* clean Ru(0001) surface, reaction Hf(NMe2)4 → C8H23HfN4* + H* (by C-H scission; Hf(NMe2)4 = tetrakis(dimethylamido)hafnium) at a full inhibitor layer of pentanenitrile (bound by BuCN → C5H8N* + ½ H2; 2.5 per nm²), less one molecule per cell,, A = 1.57 nm², P = 10 Pa: transition-state theory on optB88-vdW//r2SCAN+rVV10 (remark: not checked against measurements; a higher saddle may lie on the way; an unconfirmed saddle; assumes that the H is carried off; no path to this product was searched; with estimated vibrations) log10 of the net rate per site in s⁻¹, ignoring competing reactions (150 °C) 4.1, log10 of the net rate per site in s⁻¹, ignoring competing reactions (250 °C) 4.1, log10 of the net rate per site in s⁻¹, ignoring competing reactions (350 °C) 4.0
* hydroxylated (0001) surface of wurtzite ZnO with 5.6 bridging OH groups per nm², reaction [C4H9S]* + Hf(NMe2)4 → NMe2* + [C4H9S]Hf(NMe2)3 (Hf(NMe2)4 = tetrakis(dimethylamido)hafnium) at a full inhibitor layer of butanethiol (bound by BuSH + OH* → C4H9S* + H2O; 5.5 per nm²), A = 1.44 nm², P = 10 Pa: transition-state theory on optB88-vdW//r2SCAN+rVV10 (remark: not checked against measurements; from a constrained structure, not a true saddle; the final products' energy is unknown; the polar slab has an unscreened field; with estimated vibrations) log10 of the net rate per site in s⁻¹, ignoring competing reactions (150 °C) -85.9, log10 of the net rate per site in s⁻¹, ignoring competing reactions (250 °C) -70.9, log10 of the net rate per site in s⁻¹, ignoring competing reactions (350 °C) -60.8
* a-SiO2 with an OH site density of 4.1 sites/nm², reaction C6H6O3P* + H* → C6H6 + HO3P* at a full inhibitor layer of phenylphosphonic acid (bound by PhPO3H2 + OH* → PC6H6O3* + H2O; 3.4 per nm²), lateral cell area: 1.45 nm²: transition-state theory on r2SCAN+rVV10 (remark: this method missed its lab check on layers' densities and losses; one patch of a glass that a learned potential made; other bonds change too; the slab has a lower form; with estimated vibrations) log10 of the prefactor of the forward reaction in s⁻¹ (250 °C) 12.8, log10 of the rate constant of the forward reaction in s⁻¹ (250 °C) -17.9
* clean Cu(111) surface, reaction C8H20NSi* + H2O → SiMe2(nBu)(NMe2) + OH* at a full inhibitor layer of butyl(dimethylamino)dimethylsilane (bound by SiMe2(nBu)(NMe2) → SiC8H20N* + ½ H2; 1.3 per nm²), lateral cell area: 1.48 nm²: RPBE//r2SCAN+rVV10 (remark: r2SCAN+rVV10 missed its lab check on layers' densities and losses) activation barrier (from the adsorbed state) 1.24 eV, transition-state energy (relative to the separated reactants) 1.17 eV, reaction energy (from the separated reactants to the adsorbed products) -0.74 eV, reaction energy (from the separated reactants to the separated products) -1.60 eV, desorption energy of the gaseous product -0.86 eV
* bare amorphous HfO2 substrate, reaction Ru(tmm)(CO)3 → Ru(tmm)(CO)2* + CO (Ru(tmm)(CO)3 = tricarbonyl(trimethylenemethane)ruthenium), A = 1.19 nm², P = 10 Pa: transition-state theory on rev-vdW-DF2//r2SCAN+rVV10 (remark: this method missed its lab check on sticking probabilities; one patch of a glass that a learned potential made; the adsorbed molecule has a nearly broken bond) log10 of the net rate per site in s⁻¹, ignoring competing reactions (150 °C) -6.7, log10 of the net rate per site in s⁻¹, ignoring competing reactions (250 °C) -5.6, log10 of the net rate per site in s⁻¹, ignoring competing reactions (350 °C) -4.8, log10 of the net rate per site in s⁻¹, ignoring competing reactions (450 °C) -4.3
* TiN(111), with a full layer of O in the places of the next N, and H on one O in three, reaction O-H* + Ru(cymene)(chd) → O-Ru(cymene)(chd·H)* (Ru(cymene)(chd) = (1,3-cyclohexadiene)(p-cymene)ruthenium), 0.93 nm² cell: RPBE//r2SCAN+rVV10 (remark: not checked against measurements) reaction energy (from the separated reactants to the adsorbed products) 1.79 eV
* amorphous MoO3 with 4.1 × 10¹⁴ OH/cm² (model of Mo native oxide), reaction O-H* + Hf(NMe2)4 → O-Hf(NMe2)3* + HNMe2 (Hf(NMe2)4 = tetrakis(dimethylamido)hafnium) at a full inhibitor layer of pyridine (bound by pyridine → C5H4N* + H*; 2.0 per nm²), less one molecule per cell,, lateral cell area: 1.46 nm²: r2SCAN+rVV10 (remark: not checked against measurements; one patch of a glass that a learned potential made) reaction energy (from the separated reactants to the adsorbed products) -2.20 eV
* clean W(110) surface, reaction [C6H5N]H* + HfCl4 → [C6H5N]HfCl3* + HCl at a full inhibitor layer of aniline (bound by aniline → C6H6N* + ½ H2; 2.7 per nm²), less one molecule per cell,, A = 1.48 nm², P = 10 Pa: transition-state theory on rev-vdW-DF2//r2SCAN+rVV10 (remark: not checked against measurements; from a constrained structure, not a true saddle; with estimated vibrations) Arrhenius activation energy of the reaction from the adsorbed state (250 °C) 1.11 eV, log10 of the rate constant of the reaction from the adsorbed state in s⁻¹ (250 °C) 2.4, log10 of the reaction probability per collision (250 °C) 0.0
* hydroxylated monoclinic ZrO2(-111), with 4.5 bridging OH per nm², reaction O-[C5H13O2Si]* + MoCl5 → O-MoCl4* + [C5H13O2Si]Cl* at a full inhibitor layer of trimethoxy(propyl)silane (bound by Si(nPr)(OMe)3 + H* → SiC5H13O2* + CH4O; 2.3 per nm²), less one molecule per cell,, 1.33 nm² cell: r2SCAN+rVV10 (remark: an unconfirmed saddle; other bonds change too) reacting Si-Cl distance at the transition state 3.00 Å, reacting Mo-O distance at the transition state 1.77 Å, reacting Si-O distance at the transition state 1.86 Å, reacting Mo-Cl distance at the transition state 2.66 Å
* Mo(110) with a (2×1) array of threefold-coordinated O adatoms at a coverage of 0.5 ML, reaction [C4H9S]* + Ru(EtCp)2 → EtCp* + [C4H9S]Ru(EtCp) (Ru(EtCp)2 = bis(ethylcyclopentadienyl)ruthenium) at a full inhibitor layer of butanethiol (bound by BuSH → C4H9S* + ½ H2; 5.0 per nm²), less one molecule per cell,, lateral cell area: 1.82 nm²: rev-vdW-DF2//r2SCAN+rVV10 (remark: not checked against measurements; a higher saddle may lie on the way; from a constrained structure, not a true saddle; the reference layer relaxed to a lower form) transition-state energy (relative to the separated reactants) 3.08 eV, activation barrier (from the adsorbed state) 3.65 eV
* dimerized Ge(100)-(2×1) surface saturated with one H atom per dimer atom, reaction Ge-H* + MoCl5 → Ge-MoCl4* + HCl, lateral cell area: 1.28 nm²: rev-vdW-DF2//r2SCAN+rVV10 (remark: r2SCAN+rVV10 missed its lab check on barriers) transition-state energy (relative to the separated reactants) -0.33 eV
* Si(110) surface with each topmost Si atom capped by one hydrogen atom, MoOCl4 adsorbed, lateral cell area: 1.25 nm²: transition-state theory on optB88-vdW//r2SCAN+rVV10 (remark: not checked against measurements; an electron probably moves on adsorption) Arrhenius activation energy of molecular desorption (250 °C) 0.67 eV, log10 of the rate constant of molecular desorption in s⁻¹ (150 °C) 8.4, log10 of the rate constant of molecular desorption in s⁻¹ (250 °C) 9.9, log10 of the rate constant of molecular desorption in s⁻¹ (350 °C) 10.9, log10 of the rate constant of molecular desorption in s⁻¹ (450 °C) 11.7
* amorphous Al2O3 with 7.2 F per nm², reaction F* + Hf(NEtMe)4 → NEtMe* + HfF(NEtMe)3 (Hf(NEtMe)4 = tetrakis(ethylmethylamido)hafnium), 2.22 nm² cell: HSE06-D3(BJ)//r2SCAN+rVV10 (remark: r2SCAN+rVV10 missed its lab check on barriers; a lower path may exist; includes a rearrangement of the surface; one patch of a glass that a learned potential made; the saddle may be that of another motion; the slab has a lower form) activation barrier (from the adsorbed state) 2.59 eV
* hydroxylated rutile SnO2(110), with 4.7 terminal OH and 4.7 bridging OH per nm², HfCl4 adsorbed on a full inhibitor layer of (dimethylamino)trimethylsilane (bound by SiMe3(NMe2) + H* → SiC3H9* + C2H7N; 2.3 per nm²), less one molecule per cell,, 1.29 nm² cell: transition-state theory on HSE06-D3(BJ)//r2SCAN+rVV10 (remark: not checked against measurements; sensitive to the slab's thickness; with estimated vibrations) Arrhenius activation energy of molecular desorption (250 °C) 2.10 eV, log10 of the rate constant of molecular desorption in s⁻¹ (150 °C) -7.1, log10 of the rate constant of molecular desorption in s⁻¹ (250 °C) -2.3, log10 of the rate constant of molecular desorption in s⁻¹ (350 °C) 1.0
* 4H-SiC(0001), with one OH on each top Si atom, reaction Ru(dmbd)(CO)3 → Ru(dmbd)(CO)2* + CO (Ru(dmbd)(CO)3 = tricarbonyl(2,3-dimethylbutadiene)ruthenium), 0.98 nm² cell: rev-vdW-DF2//r2SCAN+rVV10 (remark: not checked against measurements; on the hexagonally stacked one of this polytype's two terraces) reaction energy (from the separated reactants to the separated products) 1.17 eV
* amorphous Si3N4 functionalized with fluorine at 4.3 atoms/nm² and NH at 4.3 groups/nm², reaction N-H* + Hf(MeCp)2Me(OMe) → N-Hf(MeCp)2Me* + MeOH (Hf(MeCp)2Me(OMe) = methoxo(methyl)bis(methylcyclopentadienyl)hafnium), A = 1.16 nm², P = 10 Pa: transition-state theory on r2SCAN+rVV10 (remark: this method missed its lab check on sticking probabilities; its edge-sharing tetrahedra may be unusually reactive; one patch of a glass that a learned potential made; the slab has a lower form; with estimated vibrations) Arrhenius activation energy of the reaction from the adsorbed state (250 °C) 1.14 eV, log10 of the prefactor of the reaction from the adsorbed state in s⁻¹ (250 °C) 11.4, log10 of the rate constant of the reaction from the adsorbed state in s⁻¹ (250 °C) 0.4, log10 of the reverse rate constant in s⁻¹ (250 °C) 6.3, log10 of the reaction probability per collision (250 °C) -9.8